With optB86b-vdW, we obtain for a bilayer of GaSe-type GaInSe2 (Se-Ga-In-Se from the bottom) on ZrSe2 in AbC CbbC stacking (sites lettered from the bottom, anions in capitals, strained to a common lattice) (remark: not checked against measurements) an electrostatic potential step (vacuum above minus below) of -87.7 mV. With HSE06-D3(BJ) on r²SCAN+rVV10 geometries, we obtain for an antiparallel bilayer of H-WTe2 on SnS2 midway between AbC AcA and AbC BaB stacking (sites lettered from the bottom, anions in capitals, strained to a common lattice) (remark: not checked against measurements; rough, as the gap is nearly or fully closed) an electrostatic potential step (vacuum above minus below) of 39.9 mV. With HSE06-D3(BJ) on r²SCAN+rVV10 geometries, we obtain for a 4-layer stack of GaSe in AbbA BaaB AccA CaaC stacking (sites lettered from the bottom, anions in capitals) (remark: not checked against measurements) an electrostatic potential step (vacuum above minus below) of -15.8 mV and an out-of-plane 2D polarization (positive upward) of -0.140 pC/m. With rev-vdW-DF2, we obtain for a bilayer of GaSe-type Ga2SeTe (Se-Ga-Ga-Te from the bottom) in AbbA CaaC stacking (sites lettered from the bottom, anions in capitals) (remark: not checked against measurements) an electrostatic potential step (vacuum above minus below) of 693.5 mV, an interlayer shear mode of rigid layers of 12.1 cm-1 and an interlayer breathing mode of rigid layers of 22.9 cm-1. With rev-vdW-DF2, we obtain for a bilayer of GaSe-type Ga2SSe (S-Ga-Ga-Se from the bottom) on HfS2 in AbC AccA stacking (sites lettered from the bottom, anions in capitals, strained to a common lattice) (remark: not checked against measurements) an electrostatic potential step (vacuum above minus below) of 260.7 mV, an interlayer shear mode of rigid layers of 15.1 cm-1 and an interlayer breathing mode of rigid layers of 30.4 cm-1. With optB86b-vdW, we obtain for a parallel bilayer of GaSe-type AlSe on PtSe2 in AbC BccB stacking (sites lettered from the bottom, anions in capitals, strained to a common lattice) (remark: not checked against measurements) an electrostatic potential step (vacuum above minus below) of 164.4 mV, an interlayer shear mode of rigid layers of 13.7 cm-1 and an interlayer breathing mode of rigid layers of 28.3 cm-1.